NbRuCu$_4$ (space group #216) by DFT-PBEsol -> N(E) within ~0.2 eV of E$_F$ 0.593 states/eV per atom, Voigt–Reuss–Hill shear modulus 86.45 GPa, Hill-averaged Young's modulus 229.0 GPa, second-order elastic constant C$_{11}$ 359.9 GPa, second-order elastic constant C$_{12}$ 146.2 GPa, second-order elastic constant C$_{44}$ 74.98 GPa
CaNi$_3$In$_2$ (space group #191) by TASK -> N(E) within ~0.2 eV of E$_F$ 0.381 states/eV per atom
Ti$_2$FeSn$_3$ (space group #65) by DFT-PBEsol (remark: not the ground state) -> N(E) within ~0.2 eV of E$_F$ 0.761 states/eV per atom, spin polarization around the Fermi energy 20.10 %, Voigt–Reuss–Hill shear modulus 48.58 GPa, Hill-averaged Young's modulus 125.0 GPa, largest local magnetic moment (spin contribution) 1.630 μB, VRH Poisson's ratio 0.287
marcasite-type ruthenium dinitride by DFT (r2SCAN) -> N(E) within ~0.2 eV of E$_F$ 0.344 states/eV per atom
Pt$_7$Ni (space group #225), +1% equibiaxial strain in (001) by r2SCAN+rVV10 -> N(E) within ~0.2 eV of E$_F$ 1.393 states/eV per atom, spin polarization around the Fermi energy -30.98 %, largest local magnetic moment (spin contribution) 1.132 μB, energy relative to the unstrained structure 2.513 meV atom⁻¹, average in-plane stress (σ$_{xx}$ + σ$_{yy}$)/2 (tensile > 0) 2.692 GPa
MgScPt (space group I4mm) by r2SCAN+rVV10 -> N(E) within ~0.2 eV of E$_F$ 0.297 states/eV per atom, mean magnitude of the group velocity on the Fermi surface 5.704 10⁵ m/s, ħω_p (directional average) 3.886 eV, intraband plasma frequency ω$_p$ (E ∥ ab) 4.417 eV, unscreened plasma frequency along c 2.506 eV, orientationally averaged ρλ figure of merit 20.27 10⁻¹⁶ Ω m²
Ti3Ru (space group Cmcm) by LDA (VWN) -> N(E) within ~0.2 eV of E$_F$ 1.033 states/eV per atom
MgZrGa6 (space group P4/mmm) by N12 -> N(E) within ~0.2 eV of E$_F$ 0.357 states/eV per atom
tungsten hemiboride (space group #140), +0.75% equibiaxial strain in (110) by DFT (r2SCAN) -> N(E) within ~0.2 eV of E$_F$ 0.528 states/eV per atom, energy relative to the unstrained structure 2.589 meV atom⁻¹, average in-plane stress (σ$_{xx}$ + σ$_{yy}$)/2 (tensile > 0) 4.604 GPa
Ta$_2$Hf$_2$MoP$_5$ (space group #187) by LDA+SOC -> N(E) within ~0.2 eV of E$_F$ 0.603 states/eV per atom
rhenium monosilicide (space group #198) by hybrid DFT (HSE06) -> N(E) within ~0.2 eV of E$_F$ 0.455 states/eV per atom
Co2Zn2Ge (space group P-3m1), -2.4% uniaxial strain along [11-20] by optPBE-vdW -> N(E) within ~0.2 eV of E$_F$ 0.678 states/eV per atom, energy relative to the unstrained structure 3.504 meV atom⁻¹, applied uniaxial stress (σ > 0 for tension) -3.164 GPa